First-principles data

When Mo_Sn^0 in MoSn2 (I4/mcm) (24-atom simulation cell) is calculated with MS-B86bl, the electronic DOS in a window of about ±0.4 eV centered on the Fermi energy is 0.575 states/eV per atom.
We ran r2SCAN+SOC on Pb substituting for Au in Au3Cu (Pm-3m) (1 in 24) and found that its electronic DOS in a window of about ±0.4 eV centered on the Fermi energy is 0.307 states/eV per atom.
When MgHfNiZn (F-43m) is calculated with BEEF-vdW, the electronic DOS in a window of about ±0.4 eV centered on the Fermi energy is 0.552 states/eV per atom.
When Y_Rh^0 (9-fold site) in Y3Rh4In7 (P-1) (28-atom simulation cell) is calculated with HSE12, the electronic DOS in a window of about ±0.4 eV centered on the Fermi energy is 0.363 states/eV per atom.